PBEsol on HSE06 geometries gives the Be_i-Mn_Ga associate in hexagonal GaN (charge +2, spin 2, about Cs symmetry, nucleus: Mn with 4 N at 1.93 to 2.21 Å, part of the defect and with the most spin) (remark: not checked against measurements) a ⁵⁵Mn NQCC (eQV_zz/h) of 66.4 MHz. PBEsol on HSE06 geometries gives Mn_Al in α-Al2O3 (charge 0, spin 2, about C1 symmetry, nucleus: Mn with 6 O at 1.88 to 2.08 Å, part of the defect and with the most spin) (remark: not checked against measurements) a ⁵⁵Mn NQCC (eQV_zz/h) of 68.6 MHz.